Simulation summary

ordered CdGe₀.₅Si₀.₅As₂ (I-42m, tetragonal) was studied in MACE-MPA-0 (machine-learned potential), where its volume equals 25.8 A^3/atom.